First-principles data

- HfNbN₂ (hafnium niobium nitride) (Pbcm), neutral Nb-on-Hf antisite, 32-atom cell: DFT-r2SCAN average outward displacement of the defect's nearest neighbors -0.018 Å, maximum host-atom displacement 0.032 Å
- Ag2HgI4 (I-4), neutral Ag vacancy (site 2 of 2), 35-atom cell: DFT-r2SCAN average outward displacement of the defect's nearest neighbors -0.136 Å, maximum host-atom displacement 0.166 Å
- Sc-Ir-Ga compound ScIr₂Ga₄ (R3̄m), neutral Ga vacancy defect (11-fold site), 49-atom cell: DFT-r2SCAN average outward displacement of the defect's nearest neighbors -0.087 Å, maximum host-atom displacement 0.253 Å
- Y-Pt-Ga compound Y₄PtGa₃ (P1), neutral Ga-on-Y antisite (next to 3 Ga and 4 Pt), 32-atom cell: DFT-r2SCAN average outward displacement of the defect's nearest neighbors 0.008 Å, maximum host-atom displacement 0.243 Å
- Hf2Pd2Cu2InGa (P-4m2), neutral Hf vacancy (14-fold site), 32-atom cell: DFT-r2SCAN average outward displacement of the defect's nearest neighbors -0.279 Å, maximum host-atom displacement 1.136 Å
- Pt-Sn compound Pt₅Sn (C2/m), neutral Pt vacancy defect (site 3 of 3), 36-atom cell: DFT-r2SCAN average outward displacement of the defect's nearest neighbors -0.071 Å, maximum host-atom displacement 0.156 Å
- Hf-Zr-Ni compound HfZrNi₄ (F4̄3m), neutral Hf-on-Zr antisite, 24-atom cell: DFT-r2SCAN average outward displacement of the defect's nearest neighbors -0.007 Å, maximum host-atom displacement 0.007 Å
- PuNi₂Si₂ (plutonium nickel silicide) (I4/mmm), neutral Pu vacancy defect, 40-atom cell: DFT-PBEsol average outward displacement of the defect's nearest neighbors -0.015 Å, maximum host-atom displacement 0.040 Å
- In₂PAs (Cm), neutral P vacancy defect (site 2 of 4), 32-atom cell: DFT-r2SCAN average outward displacement of the defect's nearest neighbors -0.293 Å, maximum host-atom displacement 0.554 Å
- Cd₄HgZnTe₆ (cadmium mercury zinc telluride) (R3), neutral Te-on-Cd antisite (site 1 of 2), 24-atom cell: DFT-HSE06 average outward displacement of the defect's nearest neighbors 0.141 Å, maximum host-atom displacement 0.360 Å
- Ca2Mg6Y (P6/mmm), neutral Ca-on-Mg antisite, 27-atom cell: DFT-r2SCAN average outward displacement of the defect's nearest neighbors 0.088 Å, maximum host-atom displacement 0.130 Å
- Ga₅Al₂P₇ (gallium aluminum phosphide) (R3m), neutral P vacancy defect (site 3 of 7), 42-atom cell: DFT-r2SCAN average outward displacement of the defect's nearest neighbors -0.190 Å, maximum host-atom displacement 0.311 Å